Simulation summary

[LDA (VWN)] Ti₃Ru in Immm, no. 71: density of states N(E) averaged over approximately EF ± 0.2 eV = 1.139 states/eV per atom, average Fermi velocity = 2.636 10⁵ m/s
[HSE12s] ScZrV2As2 in I4mm: density of states N(E) averaged over approximately EF ± 0.2 eV = 0.329 states/eV per atom
[HSE06] Ru₂GeAl in P4/mmm, no. 123, at the lattice parameters of Ru₂GeSn: density of states N(E) averaged over approximately EF ± 0.2 eV = 0.225 states/eV per atom, average Fermi velocity = 8.627 10⁵ m/s
[OFR2] YV2Ge2 in I4/mmm: density of states N(E) averaged over approximately EF ± 0.2 eV = 0.369 states/eV per atom
[optB88-vdW] Pd₅In in P6̄2m, no. 189: density of states N(E) averaged over approximately EF ± 0.2 eV = 0.823 states/eV per atom
[HSE06] SrAg3Ga in I4mm: density of states N(E) averaged over approximately EF ± 0.2 eV = 0.420 states/eV per atom
[PBEsol] Ca3CuAl3Sn2 in P-62m: density of states N(E) averaged over approximately EF ± 0.2 eV = 0.303 states/eV per atom, polycrystalline shear modulus in the Voigt-Reuss-Hill approximation = 40.81 GPa, Young's modulus (Voigt–Reuss–Hill average) = 98.83 GPa, elastic modulus C11 = 100.0 GPa, elastic modulus C12 = 37.47 GPa, elastic modulus C13 = 31.54 GPa
[r2SCAN+rVV10] orthorhombic TiPd martensite, biaxially strained by +2.4% in the (100) plane, cell otherwise fixed: density of states N(E) averaged over approximately EF ± 0.2 eV = 1.067 states/eV per atom, average Fermi velocity = 3.047 10⁵ m/s
[r²SCAN] SnPt₃Ge₂ in P6/mmm, no. 191, at the lattice parameters of SnCo₃Ge₂: density of states N(E) averaged over approximately EF ± 0.2 eV = 0.482 states/eV per atom
[rMS-RPBEl] Nb₃CrMo₄ in P4/mmm, no. 123: density of states N(E) averaged over approximately EF ± 0.2 eV = 0.541 states/eV per atom
[LDA] PbCd₂SeTe₂ in P3m1, no. 156, at the lattice parameters of PbGe₂SeTe₂: density of states N(E) averaged over approximately EF ± 0.2 eV = 0.181 states/eV per atom
[WC] Nb2VRh in P4/mmm, +4.5% biaxial strain in the (001) plane, other dimensions held: density of states N(E) averaged over approximately EF ± 0.2 eV = 0.995 states/eV per atom, average Fermi velocity = 2.856 10⁵ m/s, total energy per atom referenced to zero strain = 82.78 meV/atom, average in-plane stress (tensile positive) = 17.39 GPa